Simulation summary

wurtzite InN, (112̄0) facet, 7.1 Å thick film | PBE | mean distance to the nearest neighbour 2.117 Å | distance between the film's outermost nuclei 5.442 Å | shortest distance between two atoms 2.079 Å
TaNi2, (110) film, about 11 Å thick, with Fe for the outermost Ni | PBE | mean distance to the nearest neighbour 2.558 Å | height between the outermost atoms 9.027 Å | distance from a replaced site to the nearest atom of the rest of the film 2.537 Å
ordered NbAs₀.₅P₀.₅ in Imm2, No. 44, (010) facet, 6.9 Å thick film | PBE | mean distance to the nearest neighbour 2.515 Å | distance between the film's outermost nuclei 5.614 Å | shortest distance between two atoms 2.470 Å
wurtzite MgO in P6₃mc, No. 186, (101̄0) facet, 11.4 Å thick film | PBEsol | mean distance to the nearest neighbour 1.935 Å | distance between the film's outermost nuclei 9.389 Å | shortest distance between two atoms 1.886 Å
intermetallic InBi, thin (100)-oriented layer, around 12 angstroms thick, outermost bismuth swapped out for phosphorus | PBEsol | mean distance to the nearest neighbour 2.804 Å | height between the outermost atoms 9.251 Å | distance from a replaced site to the nearest atom of the rest of the film 2.605 Å
rutile-type WO₂, (001) facet, 6.7 Å thick film | PBEsol | mean distance to the nearest neighbour 1.924 Å | distance between the film's outermost nuclei 5.151 Å | shortest distance between two atoms 1.895 Å
InAlO₃ (indium aluminum oxide) in R3m, No. 160, (112̄0) facet, 6.5 Å thick film | PBEsol | mean distance to the nearest neighbour 1.878 Å | distance between the film's outermost nuclei 6.321 Å | shortest distance between two atoms 1.726 Å
L12-ordered Au₃Cu, (111) facet, 4.6 Å thick film | PBEsol | mean distance to the nearest neighbour 2.693 Å | distance between the film's outermost nuclei 2.435 Å | shortest distance between two atoms 2.693 Å
TiTaSi2 in Immm, (100) surface, 5.3 Å film | PBEsol | mean distance to the nearest neighbour 2.563 Å | distance between the film's outermost nuclei 3.656 Å | shortest distance between two atoms 2.533 Å
Au3AgIn in P3m1, (11-20) surface, 9.2 Å film | PBE | mean distance to the nearest neighbour 2.787 Å | distance between the film's outermost nuclei 6.963 Å | shortest distance between two atoms 2.743 Å
TiSiC2 in P63mc, (11-20) surface, 4.8 Å film | PBEsol | mean distance to the nearest neighbour 1.863 Å | distance between the film's outermost nuclei 3.287 Å | shortest distance between two atoms 1.786 Å
L10 FePd in P4/mmm, (110) surface, 3.8 Å film | PBEsol | mean distance to the nearest neighbour 2.502 Å | distance between the film's outermost nuclei 1.911 Å | shortest distance between two atoms 2.457 Å
antiferrodistortive SrTiO₃, (100) facet, 8.3 Å thick film | PBE | mean distance to the nearest neighbour 2.010 Å | distance between the film's outermost nuclei 7.602 Å | shortest distance between two atoms 1.762 Å
InTe (indium telluride) in R3m, No. 160, two-dimensional crystal, number of layers: 3 | PBE+D3(BJ) | mean distance to the nearest neighbour 2.825 Å | height between the outermost atoms 22.98 Å | mean spacing of the layers 8.692 Å
3R-MoTe₂, two-dimensional crystal, 1-layer-thick film | rev-vdW-DF2 | mean distance to the nearest neighbour 2.729 Å | height between the outermost atoms 3.629 Å | lattice constant a 3.530 Å
CuO in P42/mmc, (101) surface, 10.1 Å film | PBEsol | mean distance to the nearest neighbour 1.874 Å | distance between the film's outermost nuclei 8.586 Å | shortest distance between two atoms 1.822 Å
CsCl-type CoSi in Pm3̄m, No. 221, (110) facet, 9.7 Å thick film | PBEsol | mean distance to the nearest neighbour 2.332 Å | distance between the film's outermost nuclei 8.004 Å | shortest distance between two atoms 2.274 Å
ordered Sn₀.₅Ge₀.₅S₀.₅Te₀.₅ in R3m, No. 160, (112̄0) facet, 4.1 Å thick film | PBEsol | mean distance to the nearest neighbour 2.558 Å | distance between the film's outermost nuclei 2.036 Å | shortest distance between two atoms 2.407 Å
ordered GaP₀.₈Sb₀.₂ in I4̄m2, No. 119, (100) facet, 7.9 Å thick film | PBEsol | mean distance to the nearest neighbour 2.364 Å | distance between the film's outermost nuclei 6.900 Å | shortest distance between two atoms 2.319 Å
marcasite FeTe₂ in Pnnm, No. 58, (010) facet, 6.3 Å thick film | PBE (remark: doubtful) | mean distance to the nearest neighbour 2.495 Å | distance between the film's outermost nuclei 5.056 Å | shortest distance between two atoms 2.461 Å
MoP2 in Cmc21, (010) surface, 5.6 Å film | PBEsol | mean distance to the nearest neighbour 2.280 Å | distance between the film's outermost nuclei 4.543 Å | shortest distance between two atoms 2.197 Å
B19 TiPt in Pmma, No. 51, (001) facet, 4.8 Å thick film | PBEsol | mean distance to the nearest neighbour 2.633 Å | distance between the film's outermost nuclei 2.578 Å | shortest distance between two atoms 2.633 Å
Fe2Co in Fmmm, (010) surface, 9.9 Å film | PBEsol | mean distance to the nearest neighbour 2.395 Å | distance between the film's outermost nuclei 7.984 Å | shortest distance between two atoms 2.345 Å
ordered Mg₀.₅Zn₀.₅O in P3m1, No. 156, (112̄0) facet, 6.6 Å thick film | PBE | mean distance to the nearest neighbour 1.924 Å | distance between the film's outermost nuclei 5.014 Å | shortest distance between two atoms 1.882 Å
ZrBrCl in P4/nmm, (100) surface, 9.3 Å film | PBE | mean distance to the nearest neighbour 2.596 Å | distance between the film's outermost nuclei 8.174 Å | shortest distance between two atoms 2.508 Å
bcc In, (110) facet, 16.2 Å thick film | PBE | mean distance to the nearest neighbour 3.267 Å | distance between the film's outermost nuclei 13.45 Å | shortest distance between two atoms 3.257 Å
RuB₂ (ruthenium boride) in Pmmn, No. 59, (100) facet, 5.7 Å thick film | PBEsol | mean distance to the nearest neighbour 1.852 Å | distance between the film's outermost nuclei 4.112 Å | shortest distance between two atoms 1.699 Å
CoNi2Si6 in I4/mmm, (100) surface, 3.8 Å film | PBE | mean distance to the nearest neighbour 2.278 Å | distance between the film's outermost nuclei 2.825 Å | shortest distance between two atoms 2.218 Å
AlBN₂ in Cm, No. 8, (010) facet, 5.4 Å thick film | PBE | mean distance to the nearest neighbour 1.566 Å | distance between the film's outermost nuclei 4.241 Å | shortest distance between two atoms 1.438 Å
ScInO₃ (scandium indium oxide) in R3c, No. 161, (112̄0) facet, 5.4 Å thick film | PBEsol | mean distance to the nearest neighbour 2.026 Å | distance between the film's outermost nuclei 4.544 Å | shortest distance between two atoms 1.904 Å
Fe2AsCl in P4mm, sheet, 2 layers | rev-vdW-DF2 | mean distance to the nearest neighbour 2.426 Å | height between the outermost atoms 9.505 Å | mean spacing of the layers 6.059 Å
BN in P6̄m2, No. 187, two-dimensional crystal, number of layers: 3 | rVV10 | mean distance to the nearest neighbour 1.455 Å | height between the outermost atoms 6.678 Å | mean spacing of the layers 3.339 Å